According to DFT (r2SCAN), a (110) slab of AuLa (Cmcm) (outermost layer La, subsurface Au) has a surface energy per unit area of 1.02 J/m^2.
According to DFT (r2SCAN), the (101) surface of Cu2O (Imma) (ending in half a plane of Cu over Cu3O2) has a surface energy per unit area of 0.43 J/m^2.
According to DFT (r2SCAN), a (101) slab of vanadium dihydride (I4/mmm) (outermost layer H, subsurface V) has a surface energy per unit area of 1.00 J/m^2.
At the DFT (r2SCAN) level, a (101̄) slab of double perovskite TmSr₂SbO₆ (outermost layer O, subsurface O and O) shows a surface energy per unit area of 1.45 J/m^2.
According to DFT (r2SCAN), a (111) slab of C15 Ir₂Y (outermost layer half a plane of Ir, subsurface Y) has a surface energy per unit area of 2.16 J/m^2.
At the DFT (r2SCAN) level, a (102) slab of Sn₂Cu₂Y (P4/nmm) (outermost layer Cu, subsurface Y) shows a surface energy per unit area of 0.85 J/m^2.
According to DFT (r2SCAN), the (001) surface of La6PtAg5 (Cmmm) (ending in half a plane of Ag over 3 La) has a surface energy per unit area of 0.94 J/m^2.
According to DFT (r2SCAN), a (100) slab of elemental manganese (I4̄3m) (outermost layer 2 Mn, subsurface 2 Mn and 4 Mn) has a surface energy per unit area of 1.63 J/m^2.
According to DFT (r2SCAN), a (110) slab of In₂Co₃O₈ (C2/m) (outermost layer O, subsurface O and In) has a surface energy per unit area of 1.41 J/m^2.
At the DFT (r2SCAN) level, a (101̄1) slab of Zn₃Ta₄ (P6/mmm) (outermost layer half a plane of Zn, subsurface Ta) shows a surface energy per unit area of 2.63 J/m^2.
At the r2SCAN+rVV10 level, the (010) surface of C14H16CdN2O6S (C2/c) (ending in 2 H (out of H2S) over 2 C (out of C6H4O4), 2 H, half a plane of C, 2 H, C4H4O4 (out of C6H4O4), S (out of H2S) and C2N2) shows a surface energy per unit area of 0.30 J/m^2.
According to DFT (r2SCAN), the (111) surface of D03 Ta3W (Fm-3m) (ending in half a plane of Ta over Ta and W) has a surface energy per unit area of 3.16 J/m^2.